{"compound": "Sn-substituted perovskite SrTiO3 (4 Sn on Ti sites per 8 formula units)", "system": "one special quasirandom structure, stress-free", "method": "PBEsol", "remark": "not checked against measurements", "formation energy relative to 0.5 perovskite SrTiO3 + 0.5 perovskite SrSnO3 [meV per formula unit]": 47.4}
{"compound": "a (111) superlattice of perovskite SrTiO3 and SrSnO3", "system": "1 and 1 cation planes in turn, stress-free", "method": "r2SCAN+rVV10", "remark": "not checked against measurements", "formation energy relative to 0.5 perovskite SrTiO3 + 0.5 perovskite SrSnO3 [meV per formula unit]": 37.2}